DFT results

KBr<sub>3</sub>(001) surface (space group No. 2), 7.0 Å film by DFT (r2SCAN) → ionisation energy 6.36 eV
ordered Rb<sub>2</sub>Al<sub>2.5</sub>In<sub>0.5</sub> (space group No. 44) by hybrid DFT (HSE06) → calculated band gap 0.38 eV
Li4HfTi3Rh4Pb4 (space group P-43m) by DFT (PBEsol) → atomic volume 16.0 A^3/atom
CdHg3SeTe3 (space group R3m), Sb substituting for Se, 1 in 4 by DFT (LDA) (remark: doubtful: it includes the strain energy of another functional's geometry) → substitution energy E<sub>sub</sub> 0.93 eV
WTe<sub>2</sub> (space group No. 62) by rVV10 → electronic DOS in a window of about ±0.4 eV centered on the Fermi energy 0.287 states/eV per atom
Ni<sub>3</sub>AgSn<sub>3</sub> (space group No. 8) by HISS → calculated band gap 0.00 eV
η-carbide-type Ti<sub>4</sub>Ni<sub>2</sub>O, hafnium-for-titanium substitution (Hf<sub>Ti</sub>) (16-fold site), 1 in 16 by DFT (PBEsol) → lattice constant a 11.23 angstrom, average bond length at the dopant site (2 nearest neighbors) 2.165 angstrom, per-atom volume change ΔV/V<sub>0</sub> 1.433 %
ordered ZrBr<sub>1.5</sub>Cl<sub>1.5</sub> (space group No. 189) by HSE06+D3(BJ) → calculated largest energy gap near the Fermi level 1.565 eV, calculated energy separation between the highest filled and lowest empty states 1.079 eV